First-principles data

compound	space group	theory	remark	result
Fe2Al3Si (iron aluminum silicide)	Fd-3m, cubic	r2SCAN meta-GGA	-	largest sphere-integrated spin magnetisation 1.27 μB; energy difference E_non-AM − EAM between the most stable non-altermagnetic and altermagnetic orders -25 meV per magnetic atom
Am2O2Se	P-3m1, trigonal	r2SCAN meta-GGA	-	magnetization M 2.40 μ_B/atom
NaCeTiO4	P4/nmm	r2SCAN+U	-	spontaneous magnetization 0.13 T
intermetallic SrAu2Bi3	C2/m, monoclinic	r2SCAN+rVV10	-	average atomic basin volume of strontium from Bader analysis 18.2 Å3; average atomic basin volume of gold from Bader analysis 26.6 Å3; average atomic basin volume of bismuth from Bader analysis 32.1 Å3
CaMnTiP3O12	Cc, monoclinic	r2SCAN+U	-	C46 -3.6 GPa
CsGdMnSe3 (cesium gadolinium manganese selenide)	Cmcm, orthorhombic	HSE06 hybrid DFT	-	calculated E_gap 2.95 eV
K2NaPbF6 (potassium sodium lead fluoride)	P21/c, monoclinic	r2SCAN meta-GGA	-	magnetization M 0.00 μ_B/atom
Li2SO4	Cmcm, orthorhombic	r2SCAN meta-GGA	-	C44 46.0 GPa; C55 19.7 GPa; C66 27.3 GPa
MoF5 (molybdenum fluoride)	C2/c, monoclinic	r2SCAN+U+rVV10 shifted to the HSE06 gap	-	RI at 589 nm (along c) 1.71; refractive index nb at 589 nm 1.81; refractive index at 589 nm normal to the bc plane 1.90
Ti5MoMn6	Immm	r2SCAN meta-GGA	-	logarithmic volume derivative of the magnetic moment 6.00; hydrostatic bulk modulus 135 GPa
intermetallic Zr2CuIn	I4/mmm, tetragonal	r2SCAN meta-GGA	-	CIE 1976 lightness 74; CIE 1976 a* coordinate 3; color parameter b* 1; CIE 1976 a,b chroma 3
MgNbRuIn	F-43m	r2SCAN meta-GGA	-	electron effective mass 0.56 m₀
Cs2KSmCl6	Fm-3m	r2SCAN+rVV10 shifted to the HSE06 gap	4f levels left out	n∞ 1.63; electronic dielectric constant 2.64; optical constant n at 589 nm 1.65; Abbe value 44; photon energy at which the direct absorption coefficient reaches 1 μm⁻¹ 6.70 eV; calculated optical absorption onset relative to Eg 0.16 eV
Ti6C5F	C2/m, monoclinic	r2SCAN meta-GGA	-	Ti 3d partial density of states at the Fermi level per eV per Ti atom 0.56; C 2p partial density of states at the Fermi level per eV per C atom 0.078; F 2p partial density of states at the Fermi level per eV per F atom 0.047
CsPuBr6 (cesium plutonium bromide)	R-3m, rhombohedral	r2SCAN+U	-	average atomic basin volume of cesium from Bader analysis 40.5 Å3; average atomic basin volume of plutonium from Bader analysis 18.2 Å3; average atomic basin volume of bromine from Bader analysis 41.6 Å3
Ca2Ag2F7 (calcium silver fluoride)	C2/m, monoclinic	r2SCAN meta-GGA	-	avg. spin mag. moment per Ag (own + induced) 0.50 μB
Ba2Zn2I (barium zinc iodide)	R-3m, rhombohedral	r2SCAN+rVV10	-	unscreened free-electron (Drude) plasma energy 2.83 eV; minimum Drude plasma frequency over polarization directions 1.52 eV; energy of the lowest-lying plasmon 10.47 eV; localized surface plasmon resonance quality factor −ε1/ε2 at 633 nm 0.24; solar-weighted absorptance of an optically thick sample 54 %; luminous transmittance T_lum for a 10 nm thin film 59 %
intermetallic HfZr3Bi2	Cmmm, orthorhombic	r2SCAN meta-GGA	-	reflectivity at 450 nm 47 %; reflectivity at 550 nm 52 %; reflectivity at 633 nm 55 %; reflectivity at 650 nm 56 %
intermetallic Sc2TaRh9	P4/mmm, tetragonal	r2SCAN meta-GGA	-	Sc 3d partial density of states at the Fermi level per eV per Sc atom 0.50; Ta 5d partial density of states at the Fermi level per eV per Ta atom 0.49; Rh 4d partial density of states at the Fermi level per eV per Rh atom 0.75
NaYbCl4 (sodium ytterbium chloride)	P2/c, monoclinic	r2SCAN+rVV10	-	EFG Vzz (Na) -0.39 ×10²¹ V/m²; asymmetry parameter of the electric field gradient at Na 0.10; magnitude of the Na quadrupole coupling constant 0.970 MHz; highest ν_NQR(Na) 0.486 MHz
Ra2MnF6	P-3m1	r2SCAN+U	-	first-neighbor distance r(Mn–F) 2.11 angstrom; first-neighbor distance r(Ra–F) 2.82 angstrom
intermetallic VFe2Pt	P4/mmm, tetragonal	r2SCAN meta-GGA	-	bulk modulus B0 182 GPa
VTiSi2As2	P4mm, tetragonal	r2SCAN meta-GGA	-	Re εr at 633 nm wavelength 21; imaginary part of the relative permittivity at 633 nm 23
Ba2CoCuN (barium cobalt copper nitride)	P4/mmm, tetragonal	r2SCAN meta-GGA	-	spectral position of the reflectivity minimum 700 nm; dip reflectance 33 %